DFT results

compound	space group	case	functional	density of electronic states g(E) within roughly 0.4 eV on either side of the Fermi level [states/eV per atom]
Ti₃Ta₃C₄Si₂	P3m1, trigonal	Ta-site Hf (Hf_Ta) (site 3 of 3), sublattice concentration 1/12	PBE	0.362
TiNbAlC	P6̄m2, hexagonal	Al-site Si (Si_Al) (next to 6 Al and 6 Nb), sublattice concentration 1/8	r2SCAN	0.358